Calculations on the reaction [C2H3O2]* + WF6 → F* + [C2H3O2]WF5* at a full inhibitor layer of acetic acid (bound by AcOH → C2H3O2* + ½ H2; 7.4 per nm²), less one molecule per cell, on bare W(110) (1.48 nm² cell, gas at 10 Pa) with transition-state theory on rev-vdW-DF2//r²SCAN+rVV10 (remark: not checked against measurements; a higher saddle may lie on the way; an unconfirmed saddle; with estimated vibrations) yield a log10 k<sub>r</sub> (reverse reaction, k<sub>r</sub> in s⁻¹) at 400 °C of -1.5.

Calculations on the reaction MoO2Cl2 → MoO2Cl2* (between the inhibitors) at a full inhibitor layer of butanoic acid (bound by nPrCOOH → C4H7O2* + ½ H2; 5.6 per nm²), less one molecule per cell, on bare (100) face of TiN (1.78 nm² cell, gas at 10 Pa) with transition-state theory on optB88-vdW//r²SCAN+rVV10 (remark: not checked against measurements; from a constrained structure, not a true saddle; the top may be a constrained point on the way into the layer; with estimated vibrations) yield a log10 k<sub>r</sub> (reverse reaction, k<sub>r</sub> in s⁻¹) at 400 °C of 4.1.

With transition-state theory on optB88-vdW//r²SCAN+rVV10, we obtain for the reaction Hf(NMe2)4 → C8H23HfN4* + H* (by C-H scission; Hf(NMe2)4 = tetrakis(dimethylamido)hafnium) at a full inhibitor layer of (dimethylamino)trimethylsilane (bound by SiMe3(NMe2) → SiC5H14N* + ½ H2; 2.2 per nm²) on clean (10-10) facet of Ru (0.92 nm² cell, gas at 10 Pa) (remark: not checked against measurements; its electronic state is in doubt; r2SCAN+rVV10's magnetism here may be an artefact; with estimated vibrations) a log10 k<sub>r</sub> (reverse reaction, k<sub>r</sub> in s⁻¹) at 250 °C of 9.8 and a log10 of the reaction probability at 250 °C of -6.3.

Calculations on the reaction [C2H4S2]H* + Ru(EtCp)2 → [C2H4S2]Ru(EtCp)* + EtCpH (Ru(EtCp)2 = bis(ethylcyclopentadienyl)ruthenium) at a full inhibitor layer of 1,2-ethanedithiol (bound by ethanedithiol + NH2* → C2H5S2* + NH3; 3.4 per nm²) on amorphous Si3N4 with 4.3 NH2 and 4.3 NH per nm² (1.16 nm² cell, gas at 10 Pa) with transition-state theory on ωB97M-V//r²SCAN+rVV10 (remark: not checked against measurements; its edge-sharing tetrahedra may be unusually reactive; one patch of a glass that a learned potential made; the reference layer relaxed to a lower form; the slab has a lower form; with estimated vibrations) yield a log10 k<sub>r</sub> (reverse reaction, k<sub>r</sub> in s⁻¹) at 250 °C of 2.4 and a log10 of the reaction probability at 250 °C of -17.3.